DFT results

r²SCAN predicts that HfTa2AlC4 (P1, #1) has a N(E) within ~0.4 eV of EF of 0.163 states/eV per atom and a relative energy E_rel (reference: C2/m ordering) of -5.661 meV atom⁻¹. vdW-DF predicts that MoWO6 (P4mm) (remark: without LO-TO splitting) has a highest optical phonon frequency at Γ of 972 cm⁻¹. r²SCAN gives Rb2AuRhF6 (Fm-3m) (on the lattice of Rb2AgRhF6) (remark: doubtful) a harmonic mean of the directional hole effective masses of 0.841 m0. DFT-LDA gives AgAl2Te4 (P-42m, #111) a bulk modulus B0 of 37 GPa. MACE-MPA-0 (machine-learned potential) predicts that Au2InSn (R-3m, #166) (remark: doubtful: it relaxed to a cell whose proportions differ from the given one's by over 8%) has a lowest zone-center optical phonon frequency (negative if imaginary) of 67.40 cm⁻¹. GGA-PBEsol gives SrCu2O2 (I41/amd) an ε(0) of 14.5. r²SCAN predicts that FeAg2ZnO4 (P2/m) (spins up-up-down) has a N(E) within ~0.4 eV of EF of 0.259 states/eV per atom, an electron spin polarization in an energy window around EF of 4.68 % and a maximum local spin moment of 2.767 μ_B. AM05 predicts that Li2HgGeS3Se (Cc) (remark: doubtful: it includes the strain energy of another functional's geometry) has a relative energy E_rel (reference: Cm ordering) of 6.401 meV atom⁻¹. r²SCAN gives Mg2SnSiN4 (I-42m) (at 4.5 GPa) a harmonic mean of the directional hole effective masses of 1.375 m0. r²SCAN gives TaMoN2 (Pmm2, #25) (Pmm2 ordering, 17% unlike pairs) a N(E) within ~0.4 eV of EF of 0.347 states/eV per atom. r²SCAN gives PbO2 (lead dioxide) (Pnma, #62) (under uniaxial strain of +3% in the [010] direction) (remark: doubtful: the average over energy may be far from the value at the Fermi level itself, and can even change the other way) a N(E) within ~0.4 eV of EF of 0.525 states/eV per atom. optB88-vdW+SOC gives TaW6Cu (P4/mmm, #123) a N(E) within ~0.2 eV of EF of 0.648 states/eV per atom. GGA-PBEsol predicts that HfZrV6Ge4 (Amm2) has a lowest zone-center optical phonon frequency (negative if imaginary) of -52.33 cm⁻¹. r²SCAN predicts that AgCuHgGeTe4 (I-4) (+1.6% uniaxial strain along [110]) has a lattice parameter c of 12.02 Å, a density of 6.494 g/cm^3, a mean nearest-neighbour distance of 2.637 Å, a shortest bond length from Cu to its first coordination sphere of 2.562 Å, a maximum first-shell bond length around copper of 2.564 Å and a mean transverse strain ε_trans of -0.556 %. GLLB-SC predicts that N2O (Pnma) (remark: doubtful) has an electron band mass of 4.83 m0. CHGNet 0.3.0 (machine-learned potential) gives KMoOsO6 (P-31m) a V/N of 15.9 Å³ per atom. HSE gives NbCo4Al (F-43m) (remark: without LO-TO splitting) a highest optical phonon frequency at Γ of 398 cm⁻¹. r2SCAN+SOC predicts that LaIr2Zn2 (I4/mmm) (+5.4% shear strain between [100] and [001]) has a N(E) within ~0.2 eV of EF of 0.466 states/eV per atom. DFT-LDA predicts that LuMg2La (Fm-3m, #225) has a N(E) within ~0.2 eV of EF of 1.044 states/eV per atom and a mean carrier speed at the Fermi energy of 3.176 10⁵ m/s. r²SCAN gives CdMoF6 (R-3) (remark: doubtful: it includes the strain energy of another functional's geometry) an enthalpy of formation of -2.59 eV per atom. MACE-MPA-0 (machine-learned potential) gives CuCrS2 (copper chromium disulfide) (P63/mmc, #194) a Hill shear modulus of 23.57 GPa, a VRH Young's modulus of 64.06 GPa, an elastic tensor component C11 of 97.40 GPa, an elastic tensor component C12 of 41.86 GPa, an elastic tensor component C13 of 52.95 GPa and an elastic tensor component C33 of 255.9 GPa. HSE gives Cd2CoC10N4O8H14Cl4 (P-1, #2) an enthalpy of formation of -0.68 eV per atom. MACE-MPA-0 (machine-learned potential) gives Ti2MoCo6Al3 (P4/mmm, #123) a Hill shear modulus of 77.57 GPa, a VRH Young's modulus of 204.2 GPa, an elastic tensor component C11 of 241.2 GPa, an elastic tensor component C12 of 138.3 GPa, an elastic tensor component C13 of 163.1 GPa and an elastic tensor component C33 of 260.6 GPa. optB88-vdW predicts that ZrNbFe2P2 (Pmn21, #31) (applied [001]–[010] shear of +4.5%) (remark: doubtful: the average over energy may be far from the value at the Fermi level itself, and can even change the other way) has a N(E) within ~0.4 eV of EF of 0.657 states/eV per atom.